DFT results

The (100) surface of GaAl4As2Sb3 in I-4m2 (4.2 Å film) was studied in r2SCAN, where its surface energy equals 0.55 J/m2.
Within HISS, the (001) surface of Ni5GeAs2 in Immm (slab thickness = 16.8 Å) is found to have a calculated band gap of 0.00 eV.
The (010) surface of ZnSiO3 in Pnc2 (slab thickness = 14.4 Å) was studied in HSE06, where its ionization energy equals 7.78 eV.
Within SevenNet-0 (machine-learned potential), the (10-11) surface of Mg2BaP2O8 in P-3 (slab thickness = 8.0 Å) is found to have a surface energy of 0.42 J/m2.
A neutral O vacancy (VO) (site 3 of 4) in ordered Sr0.5Ca0.5UO4 in P2/m (24-atom cell, μi = μi(pure element)) was studied in HSE06 (remark: doubtful: it includes the strain energy of another functional's geometry), where its formation energy equals 1.78 eV.
A Sb atom occupying a P lattice site (SbP) (next to 1 Nb and 5 Ta) in ordered Ta0.5Nb0.5P in Pc (1/16 substitution) was studied in LDA (remark: doubtful: it includes the strain energy of another functional's geometry), where its substitution energy equals 3.03 eV.
The (100) surface of U2Ni2In in P4/mbm (11.2 Å film) was studied in LDA (remark: doubtful), where its net magnetic moment equals 0.32 μB/atom.
The (10-10) surface of Bi2Hg in P-3m1 (slab thickness = 15.6 Å) was studied in PBEsol, where its work function equals 4.09 eV.